First-principles data

formula, space group, system, functional, energy of formation [eV per atom]
ClO4PaPb2, P4/mmm, -, r²SCAN+rVV10, -2.56
BaFeN2, Cmce, spin-paired calculation, r²SCAN, -0.51
CuLiSe3Th, Cmcm, -, HSE, -1.39
Br8Na2Ti3, R-3m, -, r²SCAN+rVV10, -1.46